{"compound": "HfRh4In2Si", "space_group": "P4/mmm", "system": "+2% biaxial strain in the (001) plane", "method": "r2SCAN meta-GGA", "εzz (z normal to the (001) plane) [%]": -2.679}
{"compound": "CaMn2P2", "space_group": "I4/mmm", "system": "biaxial ε∥ = +1%, (001) plane", "method": "GGA-PBEsol", "εzz (z normal to the (001) plane) [%]": -1.089}
{"compound": "Ca3ScAu4", "space_group": "P4/mmm", "system": "biaxial ε∥ = -3%, (001) plane", "method": "r2SCAN meta-GGA", "εzz (z normal to the (001) plane) [%]": 3.327}
{"compound": "YAu4Ag2", "space_group": "I4/mmm", "system": "biaxial ε∥ = +2%, (001) plane", "method": "r2SCAN meta-GGA", "εzz (z normal to the (001) plane) [%]": -1.740}
{"compound": "NaNbWO6", "space_group": "P-421m", "system": "biaxial ε∥ = -1%, (001) plane", "method": "HSE06 hybrid DFT", "εzz (z normal to the (001) plane) [%]": 0.947}
{"compound": "ZrNiGe4", "space_group": "P4/mmm", "system": "biaxial ε∥ = -2%, (001) plane", "method": "r2SCAN meta-GGA", "εzz (z normal to the (001) plane) [%]": 1.798}
{"compound": "MgMnSe2", "space_group": "P-4m2", "system": "biaxial ε∥ = +2%, (001) plane", "method": "GGA-PBEsol", "εzz (z normal to the (001) plane) [%]": -3.141}
{"compound": "SbSe2", "space_group": "C2/m", "system": "biaxial ε∥ = -1%, (001) plane", "method": "HSE06+D3", "εzz (z normal to the (001) plane) [%]": 1.373}
{"compound": "PtPd5As", "space_group": "P4/mmm", "system": "+1.5% biaxial strain in the (001) plane", "method": "r2SCAN meta-GGA", "εzz (z normal to the (001) plane) [%]": -1.811}
{"compound": "CoPtNi2Si4", "space_group": "I4mm", "system": "-2.4% biaxial strain in the (001) plane", "method": "r2SCAN meta-GGA", "εzz (z normal to the (001) plane) [%]": 2.458}
{"compound": "CrCoPt6", "space_group": "P4mm", "system": "-1% biaxial strain in the (001) plane", "method": "r2SCAN meta-GGA", "εzz (z normal to the (001) plane) [%]": 1.083}
{"compound": "CaLaIr4As4", "space_group": "P4/mmm", "system": "biaxial ε∥ = +1.5%, (001) plane", "method": "r2SCAN meta-GGA", "εzz (z normal to the (001) plane) [%]": -1.859}